Task: estimate the PBEsol result for LaGa₂ (space group P6/mmm, no. 191).
Answer: Fermi-level density of states 0.518 states/eV per atom and average vF 4.839 10⁵ m/s

Q: What does r2SCAN give for WSiC₂ (space group P3m1, no. 156) (biaxially strained by -1.2% in the (0001) plane)?
A: The Fermi-level density of states is 0.272 states/eV per atom and the average vF is 4.688 10⁵ m/s.

Task: estimate the PBE+D3(BJ)+U result for AgNdO₂ (space group I4₁/amd, no. 141).
Answer: Fermi-level density of states 1.358 states/eV per atom, spin polarization ratio near the Fermi energy 98.37 % and maximum local spin moment 2.860 Bohr magnetons

Task: estimate the PBEsol result for MnCo (space group P4/mmm, no. 123) (biaxially strained by -1% in the (110) plane).
Answer: Fermi-level density of states 1.072 states/eV per atom, average vF 3.629 10⁵ m/s, spin polarization ratio near the Fermi energy 35.14 %, maximum local spin moment 0.833 Bohr magnetons, energy relative to the unstrained structure 2.987 meV atom⁻¹ and average in-plane stress (σxx + σyy)/2 (tensile > 0) -4.737 GPa

Q: What does PBE give for CSi₂ (space group C2/m, no. 12) (biaxially strained by -0.8% in the (100) plane)?
A: The Fermi-level density of states is 0.206 states/eV per atom, the energy relative to the unstrained structure is 1.424 meV atom⁻¹ and the average in-plane stress (σxx + σyy)/2 (tensile > 0) is -2.081 GPa.

Q: What does PBE give for ordered Hf₀.₅Zr₀.₅Se₂ (space group R-3m, no. 166)?
A: The Fermi-level density of states is 0.273 states/eV per atom.

Task: estimate the PBEsol result for YGa2 (space group P6/mmm) (remark: doubtful).
Answer: Fermi-level density of states 0.433 states/eV per atom and average vF 6.196 10⁵ m/s

Q: What does PBEsol give for ordered TiSi₀.₅Ge₀.₅ (space group Pmmm, no. 47) (remark: doubtful)?
A: The Fermi-level density of states is 0.526 states/eV per atom.